rev-vdW-DF2 predicts that the reaction Si2* → 2 Si* on Si-terminated NbSi2(10-12) (remark: not checked against measurements) has a reaction energy (each species adsorbed separately) of 0.41 eV.

r2SCAN predicts that the N_O–Ga_Zn pair in IGZO (space group P2/m) (cation-ordered structure, lowest-energy configuration for each charge state) (remark: the supercell may bias an open shell's anisotropy; not checked against measurements) has a lowest principal value of the elastic dipole (positive if it expands the crystal) (charge +1, Fermi level at the valence band top) of -0.5 eV, a middle principal value of the elastic dipole (positive if it expands the crystal) (charge +1, Fermi level at the valence band top) of 0.2 eV and a highest principal value of the elastic dipole (positive if it expands the crystal) (charge +1, Fermi level at the valence band top) of 6.4 eV.

transition-state theory on optB88-vdW//r2SCAN+rVV10 (no better than guessing on published processes) gives the initial uptake of tricarbonyl(trimethylenemethane)ruthenium after the inhibitor acetylacetone (enol) (100 Pa; a layer with a one-molecule gap in each cell wherever it stays) on bare W(110) versus amorphous SiO2 with 4.1 OH per nm² (precursor at 10 Pa) (remark: r2SCAN+rVV10 missed its lab check on sticking probabilities; first steps on ideal surfaces, not a film's selectivity; one patch of a glass that a learned potential made; the reference surface relaxed to a lower form; the slab has a lower form; this approach missed its lab check on selectivity; uptake on W(110) may be too high) a log10 of the uptake rate on W(110) over that on SiO2 (150 °C) of 4.6.

ωB97M-V/SMD//B3LYP-D4 with 12 explicit outer waters gives the aqueous half-reaction [Co(CH2N5)(H2O)5]²⁺ + e⁻ ⇌ [Co(CH2N5)(H2O)5]⁺ (ligand, in any protonation state: 5-aminotetrazolate) (remark: the method's mean absolute error on like measurements is 0.19 V; a ligand is largely a radical, so the oxidation state is only formal) a standard reduction potential vs SHE of 1.58 V.

r2SCAN+rVV10//rev-vdW-DF2 gives BC on the Al-terminated (100) surface of RuAl (remark: the same calculation in rev-vdW-DF2 missed its lab check) a formation energy (against BH3(g), CH4(g) and H2(g)) of 2.07 eV.

RPBE + harmonic transition-state theory on rescaled rev-vdW-DF2 geometries and vibrations predicts that outward diffusion of H at the Al-terminated θ-CuAl2(001) surface (the most weakly bound atom of an adsorbed layer of 9.6 H atoms/nm² (7 per cell), with the others left on the surface, from its most stable site up to 2.15 Å deep to that on the surface, no tunneling) (remark: not checked against measurements; the saddle leads to a state with another adatom moved) has a log10 of the rate constant in s⁻¹ (200 °C) of 10.1, a log10 of the rate constant in s⁻¹ (300 °C) of 10.7 and a log10 of the rate constant in s⁻¹ (400 °C) of 11.1.

r2SCAN + SOC + Boltzmann transport with a constant relaxation time gives CaRhIn4 (space group Pmma) (r2SCAN structure, axes b < c < a) (remark: the same calculation in r2SCAN missed its lab check on Hall coefficients for a constant mean free path) an ordinary weak-field Hall coefficient at 295 K (negative if electron-like) (field along a) of 7.96 ×10⁻¹⁰ m³/C, an ordinary weak-field Hall coefficient at 295 K (negative if electron-like) (field along b) of 13.4 ×10⁻¹⁰ m³/C, an ordinary weak-field Hall coefficient at 295 K (negative if electron-like) (field along c) of 8.10 ×10⁻¹⁰ m³/C and an ordinary weak-field Hall coefficient at 295 K (negative if electron-like) (averaged over directions) of 9.81 ×10⁻¹⁰ m³/C.

rev-vdW-DF2 gives an ordered monolayer of the thiol C2H6S (R-SH → RS* + H*, R = ethyl, H* on a surface anion) on bare monoclinic HfO2(001) substrate (surface density 2.53 molecules per nm², 2 in each cell) (remark: not checked against measurements) a reaction energy per molecule (from the uncoated surface and the gas, negative if favourable) of -1.77 eV and a reaction energy per area (from the uncoated surface and the gas, negative if favourable) of -4.5 eV/nm².